First-principles data

With ωB97M-V/SMD//B3LYP-D4 with no outer waters, we obtain for the aqueous conversion of [Pt(C5H7O2)(OH)3(H2O)2] (octahedral, singlet, ligand bound by 1 C) to [Pt(C5H7O2)(OH)3(H2O)] (octahedral, singlet, ligand bound by 2 carbonyl O) (balanced by liquid water; ligand, in any protonation state: acetylacetonate) (remark: not checked against measurements) a standard Gibbs energy change (ΔG°, 25 °C) of -10.5 kJ mol⁻¹.
With LAK on r²SCAN geometries, we obtain for an O atom (bonded to 2 Ga and 2 Zn; 3.64 Å from the defect) at interstitial H (charge -1; as H on metal; nearest metals Zn at 1.6 Å, Zn at 1.8 Å, Ga at 2.9 Å, Zn at 3.2 Å and Zn at 3.3 Å) in a-Ga-Zn-O (cation ratio Ga:Zn = 1:1) (remark: such values missed their lab check; a learned potential made the glass; usually not the lowest form at this charge; the sign means little, as η is near 1) a NQCC C_Q for ¹⁷O of -2.37 MHz.
With PBEsol ΔSCF on r²SCAN+rVV10 geometries, we obtain for a Cl atom (in Cl3HMoO2; bonded to Mo) of the adsorbed product of the step O-MoCl4* + H2O2 → O-MoCl3(OOH)* + HCl (earlier: MoCl5 binds at O-H and loses Cl as HCl) on α-cristobalite SiO2(101) with 4.9 single silanols per nm² (coverage 0.61 per nm²) (remark: its lab check passed, but had no case like this; the product may have lower forms) a Cl 2p3/2 core-level binding energy (CLBE, from the surface's pre-adsorption vacuum level, aligned to one measured peak) of 204.88 eV.
With HSE, we obtain for Sr on Hf's site next to W on Hf's site in monoclinic HfO2 in P21/c (charge +1, spin 1/2, about C1 symmetry, nucleus: Hf with 7 O at 2.04 to 2.27 Å, 3.89 Å from the atom with the most spin) (remark: this charge is never the stable one) a site spin magnetisation (Voronoi-cell integration) of 0.005 electrons, a p-projected spin magnetization within the atom's PAW sphere of 0.001 electrons and a Nd↑ − Nd↓ in the atom's PAW sphere of 0.003 electrons.
With GGA-PBEsol, we obtain for the band of the bend of SH bonded to Ge (2 modes per cell) at the reacting site before the step S-H* + MoO2Cl2 → S-MoO2Cl* + HCl on 2×1-reconstructed (100) face of germanium with each row consisting of identically oriented SH–Ge–Ge–H dimers (1.3 nm² cell) (remark: not checked against measurements; rough, from few k-points) an IR intensity per cell summed over both in-plane directions of 300 km/mol.
With r²SCAN + Landauer transport, we obtain for Sn at the Σ9 (221)[1-10] symmetric tilt grain boundary in fcc Rh (substituting for Rh, 1.15 solute atoms per nm²) (remark: this method missed its lab check on pure metals' clean boundaries; may not be converged) a ΔγGB (specific resistance change from the clean GB) of 0.055 fΩ m², an ASR (area-specific resistance) of 0.459 fΩ m², a ⟨R⟩, average electron reflection probability of 50.9 % and a Landauer conductance per unit area of 1.109 ×10¹⁵ S/m².
With LDA on r²SCAN+rVV10 geometries, we obtain for a shorted capacitor of wurtzite AlN (0001) between Ag(001) electrodes (8 cation planes thick, fcc Ag strained to fit the film, abrupt single-domain model) (remark: the same calculation in r2SCAN+rVV10 missed its lab check; the electrode is strained by up to 7.0%; an electrode reconstructed; includes any change in the interface's bonding) an electron barrier change ΔΦn upon polarization switching (away from the electrode minus toward it) of 1.38 eV.
Calculations on a Ge-for-Cd substitution (Ge_Cd) in zinc-blende cadmium(II) telluride in F-43m with r²SCAN+rVV10 yield a Bader charge of the Ge atom in charge state +2 of 0.52 e, a Bader charge of the Ge atom in charge state +1 of 0.49 e and a Bader charge of the Ge atom in charge state 0 of 0.49 e.
With r²SCAN, we obtain for Au interstitial at the interstitial-type Frank partial dislocation in elemental silicon in Fd-3m (Burgers vector 1/3⟨111⟩, line along ⟨110⟩, fault plane (111), core structure: 5/7 ring, with every atom fourfold, one defect per 15.4 Å of line) a nearest-neighbor distance of Au in bulk, q = +1 of 2.45 angstrom and a Löwdin charge of Au in the bulk, charge state +1 of 0.77 e.
With LAK on r²SCAN geometries, we obtain for a Zn atom (bonded to 4 O; 3.67 Å from the defect) at interstitial H (charge -1; as H on metal; nearest metals Zn at 1.7 Å, Zn at 1.7 Å, Zn at 2.6 Å, In at 2.6 Å and In at 3.3 Å) in a-In-Zn-O (cation ratio In:Zn = 1:5) (remark: such values missed their lab check; a learned potential made the glass; usually not the lowest form at this charge) a ⁶⁷Zn C_Q of -22.9 MHz.
Calculations on gaseous NiOCl2 with ωB97M-V//ωB97X-D3(BJ) yield a multiplicity of the most stable spin state of 5.
With ωB97M-V/SMD//B3LYP-D4 with no outer waters, we obtain for [Ce(SO4)(H2O)7]²⁺(aq) (tricapped trigonal prismatic, singlet, ligand bound by 2 sulfuryl O; ligand, in any protonation state: sulfate) an intrinsic atomic orbital (IAO) charge of the Ce atom of 1.45 e, a sum of IAO partial charges over the atoms of the SO4 ligand of -1.10 e, a mean q_IAO per H₂O ligand of 0.24 e and an IAO charge on the most positive H of 0.441 e.
With LAK with a full core hole on r²SCAN geometries, we obtain for an O atom (neighbours In at 2.06 Å (which has 5 O), Zn at 2.10 Å (4 O), Zn at 2.15 Å (5 O), In at 2.29 Å (5 O); 2.8 Å from the defect) at an O vacancy (charge +2; the missing O was bonded to 2 In and 1 Zn; nearest metals Zn at 2.3 Å, In at 2.5 Å, In at 2.9 Å, Zn at 3.2 Å and In at 3.2 Å) in a-In-Zn-O (cation ratio In:Zn = 5:1) (remark: such values missed their lab check; a learned potential made the glass) a change in oxygen K-edge X-ray absorption onset energy from that of the same atom without the defect of -0.15 eV and a shift of the intensity-weighted mean energy of the O K-edge absorption vs. the same atom with the defect absent of 0.00 eV.
Calculations on the Si–N bond-breaking reaction of Si(NHSiH3)2(NH2)-NH2 (a cluster representing silicon nitride) with HF and H3PO4 in water (3 further explicit waters, etchant at 1 mol/L, its parts already together, associative path) with LC-ωPBE-D3(BJ)/SMD//B3LYP-D4 (remark: this method missed its lab check; the change with temperature is unreliable; ωB97M-V's Si-N barriers are far below those from measured etch rates) yield a log10 k (Eyring, per bond, k in s⁻¹, 80 °C, 1 M preassociated etchant) of 6.4 and a log10 k (Eyring, per bond, k in s⁻¹, 160 °C, 1 M preassociated etchant) of 8.0.
Calculations on Ga on Ge's site next to Ga on Ge's site in rutile GeO2 in P42/mnm (in its lowest form at each charge) with HSEsol (remark: the supercell may bias an open shell's anisotropy; not checked against measurements) yield a lowest eigenvalue of the elastic dipole tensor in charge state 0 (positive for lattice expansion) of 2.2 eV, an intermediate principal elastic dipole component, charge 0 (sign convention: positive = expansive) of 14.9 eV and a largest principal value of the elastic dipole tensor in charge state 0 (positive for lattice expansion) of 19.3 eV.
Calculations on the reaction Ru(PF3)5* → Ru(PF3)4* + PF3* on Ru(0001) precovered with 2.5 I per nm² (1.59 nm² cell) with harmonic transition-state theory on optB88-vdW//rev-vdW-DF2 (remark: the same calculation in rev-vdW-DF2 missed its lab check on clean surfaces' barriers; the layer has a lower arrangement that the search missed; the search may have missed a lower arrangement of the layer; the saddle is mainly another motion than the bond's breaking; further bonds break past the saddle) yield a log₁₀ of the reaction probability per gas-surface collision at 300 °C, without blocking by the layer of -2.5.